Formula; Symmetry; Case; Theory; Remark; Result
hydroxylated anatase TiO2 (001) facet with 4.7 singly coordinated OH groups per nm²; -; "O atom (in CH3O; bonded to C, and to Ti of the surface; accepting an H bond from O) of the adsorbed product of the step OH* + MeOH → OMe* + H2O, adsorbed at an areal density of 0.78/nm²"; r²SCAN on r²SCAN+rVV10 geometries; "the real surface's full reconstruction is left out; the product may have lower forms"; "Bader charge of O (ground state) -1.13 e; Bader charge of O (with the core hole, counting its charge) -0.69 e; adsorbate's gain of Bader electrons with the core hole (which overstates the charge transfer) 0.38"
HfO2; Pca21; Al on Hf's site next to N on O's site, charge +1, at a 3-fold site of O, C1 symmetry, local vibrational mode: the only one, mainly a stretch of O-N; RPBE at r²SCAN's lattice; its lab check passed, but had no case like this; harmonic wavenumber 905 cm-1
F-doped Zn2SnO4 (P4122), 3.12% F_O, 1.5×10²¹ cm⁻³; -; neutral dopants in a periodic supercell, site with 3 Zn and 1 Sn neighbours, lattice fixed at the undoped host's r2SCAN values, site symmetry 1, without spin-orbit coupling; TASK on r²SCAN geometries; "not checked against measurements; another form is close in energy, and other methods may prefer it"; dopant scattering potential for electrons (rms matrix element times cell volume, between states 0.81 Å⁻¹ apart and 1.69 eV from the band edge) 14 eV Å³
amorphous ZrO2; -; reaction Zr-O + HBr → Zr-Br + H-O of one molecule with one Zr-O bond, lowest found in a search over such bonds; r²SCAN on r²SCAN+rVV10 geometries; "barely checked against measurements; a learned potential made the glass; probably about 0.2 eV too low, to judge by coupled cluster on molecules; the search is unsure in glasses with a metal; the molecule may have easier ways to react"; transition-state energy (relative to the free gas and the empty glass) 1.71 eV
F_i in a-In-Zn-O (In:Zn = 5:1); -; mean over 5 sites with 3 In around the defect's anion; HSE; "a learned potential made the glass; not checked against measurements; a lower hop is often missed; one hop doesn't show how mobile it is"; lowest single-hop barrier (charge -1, F moves to another place) 1.10 eV
initially bare Nb(110), after adsorbing 1.1 O per nm²; -; 0.92 nm² cell; r²SCAN+rVV10; -; "mean Bader charge (added O bonded to 3 Nb) -1.24 e; mean O-Nb bond length (added O bonded to 3 Nb) 2.051 Å"
bare Ge(100), with buckled dimers (p(2×2)); -; "surface Ge atom (bonded to 3 Ge, and to N of the adsorbate; 0.5 Å below the adsorbate-free surface's top heavy atom; one of 2 alike) beside the adsorbed product of the step Hf(NMe2)3* → Hf(NMe2)2* + NMe2* (earlier: Hf(NMe2)4 dissociates at its bond to NMe2), coverage 0.78 per nm²"; r²SCAN ΔSCF on r²SCAN+rVV10 geometries; "its lab check passed, but had no case like this; a 3p hole stands in for the 3d one; the product may have lower forms"; "core-level Ge 3d5/2 binding energy (from the vacuum level of the adsorbate-free surface, calibrated to one measured line) 34.02 eV; core-level Ge 3d5/2 binding-energy shift (relative to the substrate's own line) 0.22 eV; initial-state part of the Ge 3d5/2 shift (relative to the substrate's own line) 0.04 eV; final-state (screening) part of the Ge 3d5/2 shift (relative to the substrate's own line) 0.18 eV"
gaseous CoI; -; name: cobalt monoiodide; binary-encounter-Bethe (BEB) theory on G0W0 levels//ωB97X-D3(BJ); not checked against measurements; "total electron-impact ionization cross section at 70 eV 9.11 Å²; total electron-impact ionization cross section at 100 eV 9.03 Å²; total electron-impact ionization cross section at 200 eV 7.64 Å²; total electron-impact ionization cross section at 500 eV 4.86 Å²; total electron-impact ionization cross section at 1000 eV 3.06 Å²"